GdO3Ti (Pnma, no. 62); r2SCAN+U; effective mass of holes in the c direction 7.9 m0; mh* along b 8.1 m0; a-axis hole effective mass 9.2 m0